2H-NbS$_2$, +2% strain applied along the [11$\bar{2}$0] axis / r2SCAN+D3(BJ) / average DOS within approximately ±0.2 eV of the Fermi level 0.906 states/eV per atom / energy relative to the unstrained structure 3.837 meV atom⁻¹ / tension-positive uniaxial stress 3.043 GPa
tetragonal Ti$_4$Al (I4/m) / HISS / calculated bandgap energy 0.0 eV
ScInAlN3 (P3m1) / PET-MAD-S 1.6 (machine-learned potential) / softest optical mode frequency at q = 0 (negative if unstable) 144.2 cm-1 / direction-averaged lattice contribution to the thermal conductivity at 300 K 9.415 W/(m K) / lattice thermal conductivity κ$_⊥$ (normal to c) at 300 K 9.327 W/(m K) / c-axis κ$_{lat}$ at 300 K 9.591 W/(m K) / mean phonon thermal conductivity κ$_{ph}$ at 300 K, excluding phonon-isotope scattering 9.422 W/(m K)
tetragonal CaNiZnSi$_2$ (I$\bar{4}$m2) / PET-OMat-S (machine-learned potential) / Hill shear modulus 55.22 GPa / modulus of elasticity (Hill average) 137.7 GPa / elastic constant C$_{11}$ 154.4 GPa / elastic constant C$_{12}$ 43.03 GPa / elastic constant C$_{13}$ 63.13 GPa / elastic constant C$_{33}$ 173.7 GPa
cubic Ca$_3$ZnO$_4$ (Pm$\bar{3}$m) / DFT-PBEsol / volume 13 A^3/atom
cubic YIn$_3$N$_4$ (P$\bar{4}$3m) / PET-MAD-S 1.6 (machine-learned potential) / ΔH$_f$ -0.5 eV per atom
tetragonal HfPtO$_4$ (I4$_1$md) / HSEsol / m$_e$* 0.93 mₑ
triclinic Ag$_4$TeS$_7$ (P1), (001) biaxial strain, ε = +3.6% / PET-OMat-S (machine-learned potential) / energy relative to the unstrained structure 8.592 meV atom⁻¹ / ⟨σ$_∥$⟩ (tension positive) 1.613 GPa
ZrSi2C3 (Imm2) / EV93 / hole conductivity effective mass (directional harmonic mean) 0.840 mₑ
cubic Ca$_3$PBr$_3$ (Pm$\bar{3}$m), -1.5% strain applied along the [001] axis / DFT-r2SCAN / softest optical mode frequency at q = 0 (negative if unstable) 41.78 cm-1 / average ε$_∞$ 4.486 / polarization-averaged long-wavelength refractive index 2.118
tetragonal MgHf$_2$Au$_3$ (P4/mmm) / DFT-PBEsol / average DOS within approximately ±0.2 eV of the Fermi level 0.744 states/eV per atom
Li5HF4 (R-3m) / r2SCAN+rVV10 / hole conductivity effective mass (directional harmonic mean) 1.547 mₑ
SrPdZn4 (F-43m) / SevenNet-0 (machine-learned potential) / elastic constant C$_{11}$ 61.66 GPa / elastic constant C$_{12}$ 59.12 GPa / elastic constant C$_{44}$ -32.27 GPa
trigonal HfS$_6$TiZr (No. 156), +0.75% uniaxial strain parallel to [11$\bar{2}$0] / rVV10 (remark: doubtful: the cells may differ in a second way, such as a distortion that only some of them made, so their differences needn't come from the stated change) / calculated bandgap energy 0.4 eV
rhombohedral KCa$_2$InCl$_6$ (R3), lattice fixed to that of KCa$_2$InBr$_6$ / MS2 / calculated bandgap energy 4.3 eV
orthorhombic CsRb$_2$NaF$_4$ (Imm2) / DFT-r2SCAN / density 3.872 g/cm^3 / mean nearest-neighbour distance 2.461 angstrom / cell length a 3.825 angstrom / length of lattice vector b 6.667 angstrom / unit-cell edge length c 13.55 angstrom / avg. NN distance at the Na site (4 neighbors) 2.214 angstrom
ZrMoSiGe (Pmm2) / DFT-HSE06 / ΔH$_f$ -0.3 eV per atom
tetragonal InAsO$_4$ (I$\bar{4}$) / DFT-HSE06 / ΔH$_f$ -1.4 eV per atom; vs experiment: InAsO4 (phase not stated): formation enthalpy = -233.8 kcal/mol (298 K)
monoclinic Bi$_4$Te$_4$I$_3$Cl (Cm) / PBEsol+D3(BJ) / m$_e$* 0.25 mₑ
orthorhombic La$_3$In$_2$ (Immm), (010) biaxial strain, ε = -1.2% / BLYP (remark: doubtful: it relaxed to a cell whose proportions differ from the given one's by over 8%) / volume 35 A^3/atom
orthorhombic GeSi$_5$C$_2$ (Pmm2) / DFT-r2SCAN (remark: doubtful: the average over energy may be far from the value at the Fermi level itself, and can even change the other way) / average DOS within approximately ±0.2 eV of the Fermi level 0.046 states/eV per atom
In2GaP2Sb (I-4m2) / HSEsol / calculated minimum direct band gap 0.675 eV
trigonal W$_2$ZrTiN$_4$ (P3m1) / DFT-PBEsol / bulk modulus K 322 GPa
rhombohedral TlAlNAs (R3m) / DFT-PBEsol / softest optical mode frequency at q = 0 (negative if unstable) 21.03 cm-1
tetragonal Mn$_2$FeSn (P4/mmm) / DFT-PBEsol / density 8.914 g/cm^3 / mean nearest-neighbour distance 2.651 angstrom / cell length a 3.771 angstrom / unit-cell edge length c 3.726 angstrom / avg. NN distance at the Sn site (14 neighbors) 2.809 angstrom
rhombohedral Hg$_6$ZnS$_2$Se$_5$ (R3m), shear strain of +2.25% between the [0001] and [1$\bar{1}$00] directions / DFT-HSE06 / energy relative to the unstrained structure 0.699 meV atom⁻¹ / shear stress component 0.361 GPa
rhombohedral V$_2$Se$_3$ (R$\bar{3}$c) / DFT-HSE06 (remark: not the ground state; doubtful) / volume 18 A^3/atom
orthorhombic Y$_2$Zn$_4$AlGa$_3$ (C222) / r2SCAN+rVV10 / calculated bandgap energy 0.0 eV
trigonal HfZr$_2$O$_6$ (P$\bar{3}$1m) / TASK (remark: doubtful) / m$_e$* 1.24 mₑ
tetragonal Sn$_3$GeO$_8$ (P$\bar{4}$m2), P = 2.5 GPa / DFT-PBEsol / volume 13 A^3/atom
tetragonal In$_2$GeTe (I$\bar{4}$2d), (001) biaxial strain, ε = -1.6% / PET-MAD-S 1.6 (machine-learned potential) / energy relative to the unstrained structure 2.899 meV atom⁻¹ / ⟨σ$_∥$⟩ (tension positive) -0.899 GPa
WO3 (P-421m) / DFT-r2SCAN / ΔH$_f$ -2.3 eV per atom; vs experiment: WO3 (monoclinic, P21/c): formation enthalpy = -2.184 eV/atom (298 K)